Calculated properties

With ωB97M-V/SMD//B3LYP-D4, we obtain for the first transition state in the aqueous cleavage of the Ge-Si bond of GeH(OH)2-SiH3 (a cluster model of SiGe) by F⁻ with NH4⁺ (3 further explicit waters, etchant at 1 mol/L, its parts already together, associative path; at this point: Ge-F forms) a Ge(central)–Si(leaving) Wiberg index of 0.95, an IAO-derived charge of the germanium center of 1.01 e, a leaving Si atom charge (IAO) of 0.42 e and a WBI of the forming Ge–F bond of 0.08.
With ωB97M-V/SMD//B3LYP-D4, we obtain for the intermediate in the aqueous oxidation of the Ge-Si bond of GeH2(OH)-SiH3 (a cluster model of SiGe) by ClO⁻ (3 further explicit waters, etchant at 1 mol/L, multistep oxidation; at this point: adduct) a Ge(central)–Si(leaving) Wiberg index of 0.95, an IAO-derived charge of the germanium center of 0.64 e and a leaving Si atom charge (IAO) of 0.39 e.
Calculations on the transition state in the aqueous cleavage of the Ge-Si bond of Ge(SiH3)3-SiH3 (a cluster model of SiGe) by HF2⁻ with NH4⁺ (3 further explicit waters, etchant at 1 mol/L, its parts already together, direct path with no adduct; at this point: Ge-F forms, Si-F forms, Ge-Si breaks and H transfer) with ωB97M-V/SMD//B3LYP-D4 yield a Ge(central)–Si(leaving) Wiberg index of 0.17, an IAO-derived charge of the germanium center of 0.25 e, a leaving Si atom charge (IAO) of 0.00 e and a WBI of the forming Ge–F bond of 0.43.
With ωB97M-V/SMD//B3LYP-D4, we obtain for the second transition state (TS2) on the pathway in which NH₂O⁻ attacks Ge(OH)₃-SiH₃ (a cluster representing SiGe) in water and breaks its Ge–Si bond (3 further explicit waters, etchant at 1 mol/L, associative path; at this point: Ge-Si breaks) a Ge(central)–Si(leaving) Wiberg index of 0.14, an IAO-derived charge of the germanium center of 1.71 e and a leaving Si atom charge (IAO) of -0.27 e.
With ωB97M-V/SMD//B3LYP-D4, we obtain for the second transition state in the aqueous oxidation of the Ge-Si bond of GeH2(OH)-SiH3 (a cluster model of SiGe) by peracetic acid with HF (3 further explicit waters, etchant at 1 mol/L, its parts already together, multistep oxidation; at this point: Ge-O forms, Ge-Si breaks, O-O breaks and 3 H transfers) a Ge(central)–Si(leaving) Wiberg index of 0.71, an IAO-derived charge of the germanium center of 0.53 e, a leaving Si atom charge (IAO) of 0.71 e and a WBI of the forming Ge–O bond of 0.16.